Calculated properties

Crystal  System  Method  Remark  Result
Si dangling bond (backed by three O) with added O near the interface of SiO2 on Si(110)  4.3 Å into the amorphous SiO2 from interface 2  hybrid DFT (HSE06)  one site in one model; the site was built around H, so may be tight; a lower structure may be missing; not checked against measurements  passivation reaction energy ΔEr (products minus reactants, O2 molecules as the atom reservoir, EF at mid-gap of Si) -2.52 eV; reaction energy of passivation by H2O with H2 released (negative if exothermic), EF at mid-gap of Si 0.09 eV
amorphous SiO2 bearing 4.1 fluorine atoms per square nanometer  N atom (bonded to 3 H, and to Si of the surface; donating an H bond to F) of intact adsorbed NH3, coverage 0.69 per nm²  PBEsol ΔSCF on r²SCAN+rVV10 geometries  not checked against measurements; one small patch, and a learned potential made the glass; the surface is metastable, as it has a lower form  N 1s binding energy shift relative to N bonded to 3 H in gas-phase NH3 1.79 eV